BaO-ZnO-SiO2 glass (32 mol% ZnO and 23 mol% SiO2, balance BaO) was studied in r2SCAN+rVV10 (remark: a learned potential made the glass), where its mean Born effective charge (BEC) on barium atoms equals 2.66 e, its mean Born effective charge (BEC) on oxygen atoms equals -2.02 e, its mean Born effective charge (BEC) on silicon atoms equals 2.99 e and its mean Born effective charge (BEC) on zinc atoms equals 1.87 e. Within r2SCAN+rVV10, SiO2-La2O3-BaO glass (26.3 mol% BaO and 14.3 mol% La2O3, balance SiO2) (remark: a learned potential made the glass) is found to have a mean Born effective charge (BEC) on barium atoms of 2.65 e, a mean Born effective charge (BEC) on lanthanum atoms of 3.90 e, a mean Born effective charge (BEC) on oxygen atoms of -1.95 e and a mean Born effective charge (BEC) on silicon atoms of 3.13 e. Si0.73B0.27OxNy glass (N/(N+O) = 0.73) was studied in r2SCAN+rVV10 (remark: a learned potential made the glass), where its mean Born effective charge (BEC) on boron atoms equals 2.07 e, its mean Born effective charge (BEC) on nitrogen atoms equals -2.25 e, its mean Born effective charge (BEC) on oxygen atoms equals -1.90 e and its mean Born effective charge (BEC) on silicon atoms equals 3.27 e. Within r2SCAN+rVV10, La2O3-Ta2O5-BaO glass (34.9 mol% Ta2O5 and 11.3 mol% BaO, balance La2O3) (remark: a learned potential made the glass) is found to have a mean Born effective charge (BEC) on barium atoms of 2.85 e, a mean Born effective charge (BEC) on lanthanum atoms of 4.22 e, a mean Born effective charge (BEC) on oxygen atoms of -2.47 e and a mean Born effective charge (BEC) on tantalum atoms of 5.40 e. Within r2SCAN+rVV10, SiO2-B2O3-P2O5 glass (24.8 mol% B2O3 and 21.2 mol% P2O5, balance SiO2) (remark: a learned potential made the glass) is found to have a mean Born effective charge (BEC) on boron atoms of 2.41 e, a mean Born effective charge (BEC) on oxygen atoms of -1.55 e, a mean Born effective charge (BEC) on phosphorus atoms of 3.49 e and a mean Born effective charge (BEC) on silicon atoms of 3.34 e. Te69As16Ge15 glass was studied in r2SCAN+rVV10 (remark: a learned potential made the glass), where its mean Born effective charge (BEC) on arsenic atoms equals 1.09 e, its mean Born effective charge (BEC) on germanium atoms equals 2.08 e and its mean Born effective charge (BEC) on tellurium atoms equals -0.69 e. Within r2SCAN+rVV10, Si0.78Zr0.22OxNy glass (N/(N+O) = 0.29) (remark: a learned potential made the glass) is found to have a mean Born effective charge (BEC) on nitrogen atoms of -2.28 e, a mean Born effective charge (BEC) on oxygen atoms of -1.98 e, a mean Born effective charge (BEC) on silicon atoms of 3.34 e and a mean Born effective charge (BEC) on zirconium atoms of 4.56 e. ZrO2-TiO2-HfO2-Al2O3 glass (32.3 mol% TiO2, 24.7 mol% HfO2 and 7.5 mol% Al2O3, balance ZrO2) was studied in r2SCAN+rVV10 (remark: a learned potential made the glass), where its mean Born effective charge (BEC) on aluminum atoms equals 3.11 e, its mean Born effective charge (BEC) on hafnium atoms equals 5.09 e, its mean Born effective charge (BEC) on oxygen atoms equals -2.47 e, its mean Born effective charge (BEC) on titanium atoms equals 4.74 e and its mean Born effective charge (BEC) on zirconium atoms equals 5.23 e.